Simulation summary

- Ca6Pt2O (P21/c): r2SCAN distance between the nearest calcium and oxygen atoms 2.37 Å, distance between the nearest calcium and platinum atoms 2.85 Å
- Y<sub>2</sub>SnS (No. 160): r2SCAN distance between the nearest yttrium and sulfur atoms 2.71 Å, distance between the nearest yttrium and tin atoms 3.20 Å
- NdCuW<sub>2</sub>O<sub>8</sub> (No. 2): r2SCAN bulk modulus B 91 GPa
- Sr10Mg5W2Mo3O30 (C2/m): r2SCAN E<sub>g</sub> (r2SCAN, no SOC) 2.59 eV